Computed values

Formula; Symmetry; Case; Functional; Result
rutile GeO2; P42/mnm, #136; Ru-for-Ge substitution, charge +1, spin 3/2, about D2h symmetry; DD-PBE0 on HSE06 geometries; "total spin population on the Ge atoms 0.04 electrons; total spin population on the O atoms 0.86 electrons; total spin population on the Ru atoms 2.10 electrons"
alpha-Ge; -; substitutional Ta dopant, at the experimental lattice, charge -1, S = 1, approximate Td symmetry; HSE06; "total spin population on the Ge atoms 0.56 electrons; total spin population on the Ta atoms 1.44 electrons"